{"formula": "Sr₃O₂(SO₄)", "sg": "Cmc2₁", "xc": "HSE", "calculated band gap [eV]": 4.06}
{"formula": "SrCaBN₂Cl", "sg": "P2₁/m", "xc": "HSE", "calculated band gap [eV]": 3.86}
{"formula": "lithium zinc nitride (Li₅Zn₂N₃)", "sg": "R3̄m", "xc": "HSE", "calculated band gap [eV]": 1.64}
{"formula": "ScWN3", "sg": "R3c", "xc": "HSE06 with spin-orbit coupling", "calculated band gap [eV]": 2.34}
{"formula": "Li₂MgGeSe₄", "sg": "I4̄", "xc": "evGW0", "calculated band gap [eV]": 4.02}
{"formula": "Ta₂Ru₃Cd₄ intermetallic", "sg": "I4/mmm", "xc": "r²SCAN", "calculated band gap [eV]": 0.00}
{"formula": "HgZnIn₂Ga₂Sn₂As₂P₆", "sg": "P1", "xc": "DD-RSH-CAM with spin-orbit coupling", "calculated band gap [eV]": 1.22}
{"formula": "cesium mercury chloride (CsHgCl₃)", "sg": "P3₂", "xc": "DD-RSH-CAM with spin-orbit coupling", "calculated band gap [eV]": 3.62}